DFT results

When neutral Mo_i in MoCoGe4 (Pmc2_1, orthorhombic) (24-site supercell) is calculated with PBEsol, the DOS near EF (about ±0.4 eV) is 0.420 states/eV per atom.
When Mo_V in A15 V3Pd (site fraction 1/24) is calculated with PBEsol, the DOS near EF (about ±0.4 eV) is 1.326 states/eV per atom.
We ran PBEsol on HfZr5P6 (C2/m, monoclinic) and found that its DOS near EF (about ±0.4 eV) is 0.497 states/eV per atom.
When Ta3GeN (Cmcm, orthorhombic) is calculated with r²SCAN+SOC, the DOS near EF (about ±0.4 eV) is 0.399 states/eV per atom.
We ran HSE06 on Pd_Ru (site 1 of 3) in Sc6Ru5Fe (C2/m, monoclinic) (site fraction 1/10) and found that its DOS near EF (about ±0.4 eV) is 0.407 states/eV per atom, its spin polarization around the Fermi energy is -8.01 %, its total spin moment ms of the cell is 5.107 Bohr magnetons and its highest spin moment of any atom is 3.182 Bohr magnetons.
We ran r²SCAN+SOC on Ag_Rh in BaRhIrSn2 (P4/nmm, tetragonal) (with 25% silver) and found that its DOS near EF (about ±0.4 eV) is 0.646 states/eV per atom.
We ran PBEsol on SrNiSn2 (P2_1/m, monoclinic) and found that its DOS near EF (about ±0.4 eV) is 0.508 states/eV per atom.
When neutral V_Rh in La2Rh3Zn (R-3m, rhombohedral) (24-site supercell) is calculated with HSE03, the DOS near EF (about ±0.4 eV) is 0.406 states/eV per atom.